DFT results

We ran RPBE on r²SCAN geometries on orthorhombic TiSi2 in Cmcm, #63 and found that its enthalpy of formation is -0.52 eV atom⁻¹. Experimentally, TiSi2 (Fddd) has a formation enthalpy of -42.9 kcal/mol, or -0.62 eV/atom (298 K).